Formula  Space group  Functional  Result  experimental value
BaMg3GeN4  Cm, #8  DFT (r2SCAN)  crystal density 4.58 g/cm³; decomposition energy ΔE_d (compound minus competing phases) 17 meV/atom; atomization energy per atom 4.16 eV/atom  -
LiSb4Te7  P-3m1  r²SCAN+rVV10  crystal density 6.18 g/cm³; decomposition energy ΔE_d (compound minus competing phases) 14 meV/atom; atomization energy per atom 2.77 eV/atom; total DOS at the Fermi energy 0.27 per eV per atom  -
CdSn2As2  I41/amd, #141  DFT (r2SCAN)  crystal density 5.53 g/cm³; decomposition energy ΔE_d (compound minus competing phases) 57 meV/atom; atomization energy per atom 2.77 eV/atom; total DOS at the Fermi energy 0.21 per eV per atom  -
K3TbF6  P21/c, #14  DFT (r2SCAN)  crystal density 3.48 g/cm³; decomposition energy ΔE_d (compound minus competing phases) 31 meV/atom  -
TiS (titanium(II) sulfide)  P-6m2, #187  DFT (r2SCAN)  crystal density 4.47 g/cm³; decomposition energy ΔE_d (compound minus competing phases) -124 meV/atom; atomization energy per atom 5.47 eV/atom; total DOS at the Fermi energy 0.15 per eV per atom  TiS (rhombohedral, high temperature form): density 4.5 g/cm³
Tl2WO4 (thallium(I) tungstate)  P-3m1, #164  r²SCAN+rVV10  crystal density 8.08 g/cm³; decomposition energy ΔE_d (compound minus competing phases) 12 meV/atom; atomization energy per atom 5.22 eV/atom  Tl2WO4 (hexagonal): density 7.854 g/cm³
Pd4Ag3  R-3m, #166  revTPSS  crystal density 11.59 g/cm³; total DOS at the Fermi energy 0.80 per eV per atom  -
YAgAl2  Cmcm, #63  DFT (r2SCAN)  crystal density 5.28 g/cm³; decomposition energy ΔE_d (compound minus competing phases) 48 meV/atom; atomization energy per atom 3.97 eV/atom; total DOS at the Fermi energy 0.39 per eV per atom  -
K2Cd3GeAs4  P-3m1, #164  DFT (r2SCAN)  crystal density 4.84 g/cm³; decomposition energy ΔE_d (compound minus competing phases) 21 meV/atom; atomization energy per atom 2.41 eV/atom; total DOS at the Fermi energy 0.02 per eV per atom  -
TbMn6Sn4Ge2  P6/mmm, #191  DFT (r2SCAN)  crystal density 7.90 g/cm³; decomposition energy ΔE_d (compound minus competing phases) 16 meV/atom; total DOS at the Fermi energy 0.53 per eV per atom  -
DyCuSn2  Cmcm  DFT (r2SCAN)  crystal density 8.52 g/cm³; decomposition energy ΔE_d (compound minus competing phases) 125 meV/atom; total DOS at the Fermi energy 0.30 per eV per atom  -
Na2SrCl4  Cmc21, #36  DFT (r2SCAN)  crystal density 2.61 g/cm³; atomization energy per atom 3.71 eV/atom  -
Hf3SiO8  I-42m, #121  DFT (r2SCAN)  crystal density 9.07 g/cm³; decomposition energy ΔE_d (compound minus competing phases) 58 meV/atom; atomization energy per atom 7.44 eV/atom  -
Ca3Ga3N5  P-1  DFT (r2SCAN)  crystal density 4.37 g/cm³; decomposition energy ΔE_d (compound minus competing phases) 35 meV/atom; atomization energy per atom 4.36 eV/atom  -
Sc5AsSe4  Immm, #71  DFT (r2SCAN)  crystal density 5.01 g/cm³; decomposition energy ΔE_d (compound minus competing phases) 20 meV/atom; atomization energy per atom 5.10 eV/atom; total DOS at the Fermi energy 0.54 per eV per atom  -
K2GdCl5  Pnma, #62  r²SCAN+rVV10  crystal density 3.27 g/cm³; decomposition energy ΔE_d (compound minus competing phases) -39 meV/atom; atomization energy per atom 4.14 eV/atom  -